NaCaYF6 (P3, trigonal) by r2SCAN+rVV10 → magnetic moment per atom 0.00 μ_B/atom
KCuSe (Cmcm, orthorhombic) by r2SCAN+rVV10 → formation enthalpy -0.74 eV atom⁻¹
LaBeH5 (Imm2, orthorhombic) by r2SCAN → formation enthalpy -0.42 eV atom⁻¹
TlAlO2 (P213, cubic) by HSE06 → calculated E_gap 3.85 eV
NiMn7O12 (C2/c, monoclinic), transition: Curie by r2SCAN+U fit to orders → mean-field Curie temperature from energy mapping 274 K, Curie-Weiss temperature from energy mapping 189 K, width of the magnon spectrum from mapping the energies of magnetic orders onto a spin model 99 meV, spin-wave stiffness D from energy mapping 28 meV Å²
YPdPt2 (P4/mmm) by r2SCAN → energy released on N2 uptake 0.76 eV per molecule, first-step gravimetric N2 capacity 0.7 %
Ni6Ga2C (Fm-3m) by r2SCAN+rVV10 → volume per atom 10.5 A^3/atom
LiRhGeO4 (Imma), metal: Li by r2SCAN → reductive stability limit versus lithium metal 2.59 V, first-step Li uptake capacity 163 mAh/g, oxidative stability limit versus lithium 3.45 V, Qox (first step, Li extraction) 109 mAh/g
CrNiB (Cmcm), no spin by r2SCAN → modulus of rigidity 158 GPa, Young's modulus 398 GPa
K2CaZrSe4 (P2/c, monoclinic) by r2SCAN+rVV10 → density 3.95 g/cc, ΔE vs. competing phases -17 meV/atom, cohesive energy of the solid 4.40 eV atom⁻¹
Mg5NiMnO8 (Immm) by r2SCAN+rVV10 → density 4.18 g/cc, ΔE vs. competing phases 4 meV/atom, cohesive energy of the solid 5.31 eV atom⁻¹
NaTaWO6 (P3, trigonal), non-spin-polarized by r2SCAN → volume per atom 13.2 A^3/atom
BaAuP (P63/mmc) by r2SCAN+rVV10 → formation enthalpy -1.04 eV atom⁻¹
Ba2CuWO6 (C2/c, monoclinic) by a test of r2SCAN's magnetic order (no splitting calculated) → HSE06 mean altermagnetic band splitting 0.000 eV
NaMnB2O5 (P-1, triclinic) by r2SCAN+U → maximum local moment m_max 3.26 μ_B, Js 0.00 T, energy gain of the FM state over the most stable alternative spin configuration -2 meV per magnetic atom
CsInSe2 (Immm, orthorhombic) by r2SCANh → magnetic moment per atom 0.00 μ_B/atom
Sr2P2Se6 (P21/c, monoclinic) by HSEsol → calculated minimum direct energy gap 3.16 eV, density 4.50 g/cc
U5O13 (Pbam, orthorhombic) by r2SCAN+U → maximum local moment m_max 0.90 μ_B, Js 0.00 T, energy gain of the FM state over the most stable alternative spin configuration -11.7 meV per magnetic atom
Rh4AgZn5 (P4/m) by r2SCAN → formation enthalpy -0.41 eV atom⁻¹
PbSbO2Br (Cmcm) by r2SCAN+rVV10 → formation enthalpy -1.39 eV atom⁻¹
NaGdBr4 (P-1, triclinic) by r2SCAN+rVV10 → volume per atom 29.2 A^3/atom
metamunirite (sodium trioxovanadate(V)) by r2SCAN → density 2.96 g/cc, ΔE vs. competing phases 10 meV/atom, cohesive energy of the solid 5.35 eV atom⁻¹; vs experiment: density = 2.92 g/cm³ (β, metamunirite, calculated from unit cell, X-ray)
Li7Rh2Cd4Ge3 (P-4m2, tetragonal) by r2SCAN → volume per atom 15.6 A^3/atom
ordered Cs0.5Rb0.5BaBr3 (Immm, orthorhombic) by r2SCAN → volume per atom 45.6 A^3/atom